Calculated properties

[DFT (PBEsol)] Y5SbTe4 in I4/m: density ρ = 6.33 g/cm³, formation energy ΔE_cp relative to the most competing phases = 16 meV/atom, total density of states (TDOS) at E_F = 0.54 per eV per atom
[DFT (r2SCAN)] Hg₂GeTe₄ in I-4, #82, (1 0 1) slab (remark: may be polar): surface formation energy = 0.28 J/m²
[DFT (r2SCAN)] chalcopyrite cadmium silicon arsenide: density ρ = 5.03 g/cm³, formation energy ΔE_cp relative to the most competing phases = -48 meV/atom, cohesive energy = 3.07 eV/atom [expt.: density = 5.12 g/cm³ (chalcopyrite, 298 K, X-ray)]
[DFT (r2SCAN)] InRuO₄ in P2₁/c, #14: energy change from FM to the most stable non-FM ordering = -129.5 meV per magnetic atom
[DFT (r2SCAN)] CuHf₁₅O₃₂ in P1, #1, (1 0 -1) slab (remark: may be polar): surface formation energy = 1.47 J/m²
[r²SCAN+rVV10] Zr5TaSi4 in P4/m, (121) surface: surface formation energy = 2.30 J/m²
[DFT (r2SCAN)] Ba4Ta2O9 in P63/m, interstitial H: binding energy (BE) of one additional H atom = -1.95 eV, volume change on inserting one H atom = -1.1 Å3, change in total cell magnetisation on addition of one hydrogen atom = 1 μB
[r²SCAN+rVV10] Nb5Te2 in I4/mmm: V/N = 21.2 Å³/atom